At the r²SCAN shifted to the HSE06 gap level, Bi2TiO5 (space group Cmcm, No. 63) shows a refractive index at 589 nm (along a) of 2.39, a refractive index at 589 nm (along b) of 2.35 and a refractive index at 589 nm (along c) of 2.59. At the r²SCAN shifted to the HSE06 gap level, Ca10V6O25 (space group P-3, No. 147) shows a refractive index at 589 nm (across c) of 1.99 and a refractive index at 589 nm (along c) of 1.96. According to r²SCAN+rVV10 shifted to the HSE06 gap, SiAs (silicon arsenide) (space group Cmc2_1, No. 36) has a refractive index at 589 nm (along a) of 3.62, a refractive index at 589 nm (along b) of 3.55 and a refractive index at 589 nm (along c) of 3.41. At the r²SCAN shifted to the HSE06 gap+SOC level, ZnBeI4 (space group I222) shows a refractive index at 589 nm (along a) of 2.13, a refractive index at 589 nm (along b) of 2.03 and a refractive index at 589 nm (along c) of 2.04. According to r²SCAN shifted to the HSE06 gap+SOC, Fr2ICl (space group R-3m, No. 166) has a refractive index at 589 nm (across c) of 1.72 and a refractive index at 589 nm (along c) of 1.73. At the r²SCAN+rVV10 shifted to the HSE06 gap level, Rb3ErTm2Te6 (space group C2/m, No. 12) shows a refractive index at 589 nm (perpendicular to the ab plane) of 2.55, a refractive index at 589 nm (along b) of 2.80 and a refractive index at 589 nm (along a) of 2.80. According to r²SCAN shifted to the HSE06 gap, Cs3Nb5O14 (space group P31m, No. 157) has a refractive index at 589 nm (across c) of 1.88 and a refractive index at 589 nm (along c) of 1.89. According to r²SCAN shifted to the HSE06 gap, Pr3ReO7 (space group Cmcm, No. 63) has a refractive index at 589 nm (along a) of 1.85, a refractive index at 589 nm (along b) of 2.04 and a refractive index at 589 nm (along c) of 2.47. According to r²SCAN shifted to the HSE06 gap, Bi3ScTi3O12 (space group Pc, No. 7) has a refractive index at 589 nm (at 27° from c) of 2.37, a refractive index at 589 nm (at 19° from a) of 2.41 and a refractive index at 589 nm (along b) of 2.43. According to r²SCAN shifted to the HSE06 gap, Ba5Bi5O13 (space group C2, No. 5) has a refractive index at 589 nm (at 39° from c) of 2.38, a refractive index at 589 nm (along b) of 2.53 and a refractive index at 589 nm (at 28° from a) of 2.65. At the r²SCAN+U shifted to the HSE06 gap level, PbFe3O(PO4)3 (space group P2_1/m, No. 11) shows a refractive index at 589 nm (at 10° from c) of 1.94, a refractive index at 589 nm (nearly perpendicular to the bc plane) of 1.96 and a refractive index at 589 nm (along b) of 1.98. According to r²SCAN shifted to the HSE06 gap, LiCm(CO3)2 (space group C2/c, No. 15) has a refractive index at 589 nm (at 8° from c) of 1.65, a refractive index at 589 nm (along b) of 1.78 and a refractive index at 589 nm (nearly perpendicular to the bc plane) of 1.80. At the r²SCAN+U shifted to the HSE06 gap level, Ni5HfO4(BO3)2 (space group Pnma) shows a refractive index at 589 nm (along a) of 2.01, a refractive index at 589 nm (along b) of 1.97 and a refractive index at 589 nm (along c) of 1.96. According to r²SCAN shifted to the HSE06 gap, CeCuInS3 (space group Cmcm, No. 63) has a refractive index at 589 nm (along a) of 3.59, a refractive index at 589 nm (along b) of 3.13 and a refractive index at 589 nm (along c) of 4.17. According to r²SCAN+rVV10 shifted to the HSE06 gap, SrCuSbTe3 (space group P21/m) has a refractive index at 589 nm (at 26° from a) of 4.24, a refractive index at 589 nm (along b) of 4.49 and a refractive index at 589 nm (at 38° from c) of 5.16. At the r²SCAN+rVV10 shifted to the HSE06 gap level, Tl2AcScTe4 (space group P2/m) shows a refractive index at 589 nm (along b) of 3.65, a refractive index at 589 nm (at 33° from a) of 3.65 and a refractive index at 589 nm (at 15° from c) of 3.82. At the r²SCAN shifted to the HSE06 gap level, LiTlZnSe2 (space group C2/m) shows a refractive index at 589 nm (at 4° from a) of 2.80, a refractive index at 589 nm (along b) of 2.86 and a refractive index at 589 nm (nearly perpendicular to the ab plane) of 3.06. At the r²SCAN+rVV10 shifted to the HSE06 gap level, BaGaAs (space group Cm) shows a refractive index at 589 nm (at 17° from c) of 3.76, a refractive index at 589 nm (at 35° from a) of 3.86 and a refractive index at 589 nm (along b) of 5.27. At the r²SCAN+rVV10 shifted to the HSE06 gap level, BiCu3O2(SeO3)2Br (space group Pmmn) shows a refractive index at 589 nm (along a) of 2.16, a refractive index at 589 nm (along b) of 2.15 and a refractive index at 589 nm (along c) of 2.06. At the r²SCAN shifted to the HSE06 gap level, GdCrPoO6 (space group P-31c, No. 163) shows a refractive index at 589 nm (across c) of 3.70 and a refractive index at 589 nm (along c) of 2.23. At the r²SCAN+rVV10 shifted to the HSE06 gap level, C22H23ClN2O3 (space group P1, No. 1) shows a refractive index at 589 nm (at 41° from c) of 1.66, a refractive index at 589 nm (at 42° from b) of 1.77 and a refractive index at 589 nm (at 33° from a) of 1.80. According to r²SCAN shifted to the HSE06 gap, BaRuVO6 (space group P312, No. 149) has a refractive index at 589 nm (across c) of 2.90 and a refractive index at 589 nm (along c) of 2.30. At the r²SCAN+rVV10 shifted to the HSE06 gap level, CsK2PuI6 (space group R3, No. 146) shows a refractive index at 589 nm (across c) of 1.75 and a refractive index at 589 nm (along c) of 1.77. According to r²SCAN+U shifted to the HSE06 gap, Rb2CoO3 (space group Cmce) has a refractive index at 589 nm (along a) of 1.99, a refractive index at 589 nm (along b) of 2.01 and a refractive index at 589 nm (along c) of 2.04. At the r²SCAN shifted to the HSE06 gap level, Na2MgZrS4 (space group P2/m, No. 10) shows a refractive index at 589 nm (at 33° from c) of 2.40, a refractive index at 589 nm (at 15° from a) of 2.68 and a refractive index at 589 nm (along b) of 2.84. At the r²SCAN shifted to the HSE06 gap level, BiInO3 (space group R-3) shows a refractive index at 589 nm (across c) of 2.43 and a refractive index at 589 nm (along c) of 2.41. According to r²SCAN+rVV10 shifted to the HSE06 gap, TlBaBr3 (space group Cmcm, No. 63) has a refractive index at 589 nm (along a) of 2.00, a refractive index at 589 nm (along b) of 1.95 and a refractive index at 589 nm (along c) of 1.93. At the r²SCAN+rVV10 shifted to the HSE06 gap level, RbSbP2S6 (space group P2_1, No. 4) shows a refractive index at 589 nm (along b) of 2.48, a refractive index at 589 nm (at 29° from a) of 2.55 and a refractive index at 589 nm (at 31° from c) of 2.68. At the r²SCAN+rVV10 shifted to the HSE06 gap level, CsAgCu2Br4 (space group I222, No. 23) shows a refractive index at 589 nm (along a) of 1.93, a refractive index at 589 nm (along b) of 1.89 and a refractive index at 589 nm (along c) of 1.90. At the r²SCAN shifted to the HSE06 gap level, alpha-lithium metaborate shows a refractive index at 589 nm (at 10° from c) of 1.51, a refractive index at 589 nm (along b) of 1.59 and a refractive index at 589 nm (nearly perpendicular to the bc plane) of 1.63. According to r²SCAN shifted to the HSE06 gap, Dy3O4Br (space group Cmcm, No. 63) has a refractive index at 589 nm (along a) of 1.96, a refractive index at 589 nm (along b) of 1.95 and a refractive index at 589 nm (along c) of 1.96. At the r²SCAN+rVV10 shifted to the HSE06 gap level, KMgAlBr6 (space group P-31c) shows a refractive index at 589 nm (across c) of 1.82 and a refractive index at 589 nm (along c) of 1.80.